| formula | case | method | remark | ΔE_rxn (species adsorbed separately) [eV] |
|---|---|---|---|---|
| the reaction Mo(CH2CHCH2)Cp(CO)2* + O* → Mo(cyclo[CCHCHCHCH])(CH2CHCH2)(CO)2* + OH* on Mo(110) | - | r2SCAN+rVV10//rev-vdW-DF2 | this method puts whole depositions too far uphill | 0.43 |
| ligand dissociation step Ru(acac)2* → Ru(acac)* + acac* over Ru(0001) | acac: acetylacetonate | r2SCAN+rVV10//rev-vdW-DF2 | this method puts whole depositions too far uphill | 0.33 |